Crystal	Case	Theory	Remark	Isotropic ⁶⁷Zn hyperfine coupling constant [MHz]	⁶⁷Zn hyperfine principal value (smallest in magnitude) [MHz]	⁶⁷Zn hyperfine coupling Ayy (intermediate-magnitude principal value) [MHz]	⁶⁷Zn hyperfine tensor eigenvalue of greatest magnitude [MHz]
amorphous Ga-Zn oxide (Ga:Zn = 1:5)	Zn atom (neighbours O at 1.91, 1.92 and 1.97 Å; nearest metal Ga at 2.76 Å; 1.77 Å from the defect) at an O vacancy (charge +1; the missing O was bonded to 2 Ga and 1 Zn; nearest metals Ga at 1.6 Å, Zn at 1.8 Å, Ga at 2.1 Å, Zn at 3.4 Å and Zn at 3.4 Å)	LAK on r2SCAN geometries	not checked against measurements; a learned potential made the glass; the isotropic part lacks core polarization; this form is never the stable one in HSE06	43.1	29.1	36.6	63.5
low-density non-crystalline InGaZnO₄ (mass density 5.24 g/cm³)	Zn atom (neighbours O at 1.93, 2.06, 2.18 and 2.30 Å; H at 1.78 Å; nearest metal Zn at 2.82 Å; 1.78 Å from the defect) at an O vacancy holding one H (charge 0; as H on metal; the missing O was bonded to 1 Ga and 2 Zn; nearest metals Ga at 1.8 Å, Zn at 1.9 Å, Zn at 2.1 Å, Zn at 2.8 Å and Zn at 3.8 Å)	LAK on r2SCAN geometries	not checked against measurements; a learned potential made the glass; it may ionize in a larger cell; the isotropic part lacks core polarization; this form is never the stable one in HSE06	53.4	50.6	51.2	58.5